According to HISS, N on O's site in amorphous InGaZnO4 of low density (4.75 g/cm³) (at an O site originally bonded to Ga at 1.84 Å, Ga at 2.02 Å, In at 2.25 Å, Zn at 2.35 Å) (remark: a learned potential made the glass; not checked against measurements, and a related check on crystals missed; one site in one model) has an O-vacancy filling reaction energy vs. ½N2 (q_empty = 0, q_filled = -1, E_F at CBM, favorable below zero) of -0.89 eV.